Computed values

[r2SCAN+rVV10] clean molybdenum (110) surface, reaction [C5H7O2]* + Hf(NMe2)4 → NMe2* + [C5H7O2]Hf(NMe2)3* (Hf(NMe2)4 = tetrakis(dimethylamido)hafnium) at a full inhibitor layer of acetylacetone (enol) (bound by Hacac → C5H7O2* + ½ H2; 3.3 per nm²), lateral cell area: 1.54 nm² (remark: an unconfirmed saddle): Bader net atomic charge of the reacting Mo at the saddle point = 0.33 e, Bader net atomic charge of the reacting O at the saddle point = -1.27 e, Bader net atomic charge of the reacting Hf at the saddle point = 2.47 e, Bader net atomic charge of the reacting N at the saddle point = -1.14 e